formula	symmetry	system	theory	remark	a_iso(²⁷Al) [MHz]	axial part b of the aluminum-27 hyperfine interaction (A∥ = A_iso + 2b) [MHz]
alpha-aluminum oxide	R-3c	Ni_Al, charge -1, spin 1, about C3 symmetry, nucleus: Al with 6 O at 1.86 to 1.98 Å, 3.49 Å from the atom with the most spin, mean of 3 alike	r2SCAN on HSE06 geometries	the isotropic part lacks core polarization	0.22	0.47
aluminum nitride (AlN)	-	Ti_Al-O_N complex, charge -1, spin 3/2, about C1 symmetry, nucleus: Al with 4 N at 1.85 to 1.90 Å, 5.23 Å from the atom with the most spin	r2SCAN on HSE06 geometries	the isotropic part lacks core polarization	17.1	0.82